orthorhombic ScCo<sub>5</sub>Ga<sub>7</sub> (space group Imm2) by r2SCAN -> formation enthalpy -0.27 eV/atom
C16H12ClFO2S (space group P-1) by r²SCAN+rVV10 -> formation enthalpy -0.16 eV/atom
orthorhombic CaRu<sub>2</sub>GeN (space group Cmcm) by r2SCAN -> formation enthalpy -0.54 eV/atom
C18H3BF12 (space group Aea2) by r²SCAN+rVV10 -> formation enthalpy -0.66 eV/atom
KHgSbSe3 (space group P21/m) by r²SCAN+rVV10 -> formation enthalpy -0.59 eV/atom
monoclinic Tl<sub>3</sub>Cr<sub>2</sub>PuTe<sub>6</sub> (space group C2/m) by r²SCAN+rVV10 -> formation enthalpy -0.60 eV/atom
CsPt(SO4)2 (space group P-1) by r2SCAN -> formation enthalpy -1.35 eV/atom
Sr5In5Sn (space group P-6m2) by r2SCAN -> formation enthalpy -0.56 eV/atom
inverse Heusler Fe<sub>2</sub>RuSi by r2SCAN -> formation enthalpy -0.32 eV/atom
trigonal Ce<sub>2</sub>N<sub>2</sub>S (space group P-3m1) by r2SCAN -> formation enthalpy -1.96 eV/atom
tetragonal EuFe<sub>2</sub>Si<sub>2</sub> (space group I4/mmm) by r2SCAN -> formation enthalpy -0.39 eV/atom
tetragonal Nb<sub>3</sub>B<sub>2</sub> (space group P4/mbm) by r2SCAN -> formation enthalpy -0.71 eV/atom
orthorhombic Hf<sub>2</sub>ZrO (space group Pnna) by r2SCAN -> formation enthalpy -1.47 eV/atom
CoAsTe (space group P213) by r2SCAN -> formation enthalpy -0.19 eV/atom
Au2F5 (space group P-1) by r2SCAN -> formation enthalpy -1.09 eV/atom
Rb3BiPu3S8 (space group R-3m) by r²SCAN+rVV10 -> formation enthalpy -1.66 eV/atom